First-principles data

Task: estimate the rev-vdW-DF2 result for an adsorbed N atom on ZrSi2(021) with Si termination (axes c < a < b, the most weakly bound atom of an adsorbed layer of 9.8 N atoms/nm² (6 per cell), with the others left on the surface, most stable site) (remark: the layer reconstructs the surface, and other reconstructions may be lower).
Answer: N z-coordinate relative to the top atoms of the clean slab (positive towards vacuum) -0.31 Å, shortest N–Si distance 1.70 Å, shortest N–Zr distance 2.18 Å, minimum separation between this N and the remaining N adatoms 2.89 Å and partial charge on N from Bader analysis -2.01 e

Q: What does r2SCAN + T-matrix and Boltzmann transport give for interstitial N in wurtzite BeO (space group P63mc) (charge -1, no free-carrier scattering, 1e20 defects/cm³, averaged over directions) (remark: this method missed its lab check on dopants that give free carriers; the defect's scattering is probably a little low)?
A: The reduction in lattice thermal conductivity at 300 K is 56 % and the additional thermal resistivity at 300 K is 3.6 m K/kW.

Q: What does r2SCAN+rVV10//rev-vdW-DF2 give for the reaction Ni(acac)2* → Ni(CH3C(O)CHC(CH2)O)(acac)* + H* on Ni/Si-terminated NiSi(111) precovered with 2.6 N(CH3)2 per nm² (1.54 nm² cell, acac: acetylacetonate) (remark: the same calculation in rev-vdW-DF2 missed its lab check on clean surfaces' barriers; the layer rearranges into a higher form than its reference, and a lower one may exist; an adsorbed state may be short-lived; a lower path, on which other bonds change too, may exist; only an estimate, as no saddle converged)?
A: The activation energy (E_a) relative to the adsorbed reactant state is 1.33 eV.

Task: estimate the detailed balance with unit sticking on rev-vdW-DF2 result for AlCl2F adsorbed on the Al-terminated Ni2Al3(10-11) surface (remark: this method missed its lab check on binding energies).
Answer: desorption rate constant at 200 °C, log10(k/s⁻¹) -9.7, desorption rate constant at 300 °C, log10(k/s⁻¹) -5.1 and desorption rate constant at 400 °C, log10(k/s⁻¹) -1.9

Q: What does DFT-r2SCAN give for a substitutional platinum impurity at the zinc site (PtZn) in ZnO (most stable configuration of each charge state) (remark: the spin is unsure; not checked against measurements)?
A: The lowest principal value of the elastic dipole tensor for q = +2, E_F = E_VBM (positive = expansive) is 8.2 eV, the elastic dipole tensor, middle principal component, q = +2, E_F at VBM, positive if the defect expands the lattice is 15.0 eV and the highest principal component of the elastic dipole tensor, P_max (charge state +2, Fermi level at the valence band maximum, positive for expansion of the host) is 15.0 eV.

Task: estimate the DFT-HSE06 result for the complex formed by a substitutional chlorine impurity at the carbon site and a substitutional vanadium impurity at the silicon site in 4H-SiC (on the quasi-cubic site of C and the quasi-cubic site of Si, net spin 2 μB at charge +2 and 3 μB at charge +1) (remark: the spin is unsure).
Answer: generalised configuration coordinate offset ΔQ between the +2 and +1 charge states 1.49 amu^½ Å and maximum atomic displacement between charge states +2 and +1 0.26 Å

Q: What does r2SCAN+rVV10 give for isolated Ru atom on free-standing monolayer h-BN with a 55-77 Stone-Wales defect (deposited from above, final relaxed position) (remark: the atom heals the defect)?
A: The net atomic charge of Ru from Bader analysis is -0.35 e, the Hirshfeld moment on Ru is 0.00 μB, the spin moment of the whole cell (N↑ − N↓) is 0.0 μB, the minimum Ru–B distance is 1.85 Å and the minimum Ru–N distance is 2.11 Å.

Q: What does rev-vdW-DF2 give for Rh(211) precovered with 7.3 CO/nm² and bearing adsorbed Rh(C2H4)2(acac) (1.78 nm² cell, acac: acetylacetonate) (remark: this method missed its lab check on clean surfaces; it binds differently on the clean surface)?
A: The ΔΔE_ads vs. clean surface (positive = weaker binding) is 1.16 eV.

Q: What does LAK on r2SCAN geometries give for cubic BN (F-43m) with S at 6.25% of the N positions and a dopant density of 5.3 × 10²¹ /cm³ (without spin-orbit coupling, periodic arrangement of neutral dopant atoms, undoped bulk r2SCAN cell dimensions) (remark: the same calculation in HSE06 missed its lab check; the Fermi level is uncertain)?
A: The E_F − E_VBM is 5.962 eV.

Task: estimate the PBEsol ΔSCF on r2SCAN geometries result for Au on Zr's site in monoclinic ZrO2 (space group P21/c) (charge +1, atom: O with 3 Zr at 2.07 to 2.14 Å, 2.9 Å from the defect) (remark: such values missed their lab check).
Answer: O 1s core-level shift relative to the same site in the perfect crystal -0.46 eV and ΔE_B(O 1s) relative to the perfect-crystal O site average -0.23 eV

Task: estimate the DFT-PBEsol result for the step along [01-1] (that of faces tilted towards (111)) on the (211) surface of W (space group Im-3m) (unreconstructed, one layer high, from the vicinal (855) surface with terraces 11.8 Å wide) (remark: such dipoles came out smaller than the few measured ones).
Answer: step dipole per period along the edge (positive values lower the work function) 0.164 D

Task: estimate the DFT-r2SCAN result for a Ga atom (bonded to 4 O; 3.23 Å from the defect) at an O vacancy holding one H (charge +1; as H on metal; the missing O was bonded to 1 In, 1 Ga and 1 Zn; nearest metals Zn at 2.0 Å, Ga at 2.0 Å, In at 2.9 Å, Ga at 3.1 Å and Ga at 3.2 Å) in amorphous mixed oxide of indium, gallium and zinc in the atomic proportions 1:2:1 (remark: not checked against measurements; a learned potential made the glass; without the cell's charged background, about 0.2 eV higher per unit of positive charge; with the core hole its sign may differ).
Answer: initial-state contribution to the Ga 1s binding energy shift from the average over Ga atoms in the defect-free film 0.07 eV and Ga 1s binding energy shift without final-state effects, relative to the same atom in the absence of the defect 0.06 eV

Q: What does r2SCAN-D4//ωB97X-D3(BJ) give for an intermediate of the gas-phase oxidative addition Ru(Me-amd)2(CO) + HI → RuH(Me-amd)2I(CO) (singlet, with both the old and the new bonds; Me-amd: N,N'-dimethylacetamidinate) (remark: not checked against measurements)?
A: The relative enthalpy at 298 K (vs. separated reactants) is -102.0 kJ/mol.

Task: estimate the DD-RSH-CAM result for a substitutional lead impurity at the aluminum site (PbAl) in normal spinel MgAl2O4 (remark: a further charge may be stable; this method missed its lab check).
Answer: most positive thermodynamically stable charge state 1 e and lowest stable charge state q -3 e

Q: What does ωB97M-V//ωB97X-D3(BJ) give for the gas-phase ligand exchange Rh(EtCp)(cod) + AlH3 → RhH(cod) + AlH2(EtCp) (cod: 1,5-cyclooctadiene) (remark: not checked against measurements; one step's saddle wasn't found in DFT)?
A: The ΔH_TS (298 K, singlet, step 1 of 2, vs. separated reactants) is 12.6 kJ/mol.

Task: estimate the PBEsol on HSE06 geometries result for an O vacancy (charge +2; 2.6 Å into the amorphous Al2O3 from the interface; nearest its centre are Al at 1.7 Å, O at 1.8 Å and O at 2.0 Å) in a stack of β-Ga2O3(-201) capped with amorphous Al2O3 (remark: atoms' shifts narrowly missed their lab check; one small model of the interface; the glass has partly ordered; includes a wider rearrangement of the stack).
Answer: Al 2p ΔBE due to the defect (initial state, single atom, r = 1.7 Å from the defect centre) 1.06 eV, O 1s ΔBE due to the defect (initial state, single atom, r = 1.8 Å from the defect centre) 0.15 eV, O 1s ΔBE due to the defect (initial state, single atom, r = 2.0 Å from the defect centre) 1.30 eV, Al 2p ΔBE due to the defect (initial state, single atom, r = 2.2 Å from the defect centre) 0.62 eV, Al 2p ΔBE due to the defect (initial state, single atom, r = 2.4 Å from the defect centre) 0.96 eV and O 1s ΔBE due to the defect (initial state, single atom, r = 2.5 Å from the defect centre) 0.88 eV